Simulation summary

Compound & Space group & Case & Method & Result \\
\hline
GaAs & - & Be migration by the interstitial mechanism, zinc-blende, charge +2 & HSE06 & energy barrier for migration in three dimensions 0.74 eV \\
Ag2AsO6V & P-1, no. 2 & vanadium-site nickel & r2SCAN with HSE06 band edges & ε(−2/−3) − Ev 2.09 eV; Ec − ε(−2/−3) 0.82 eV \\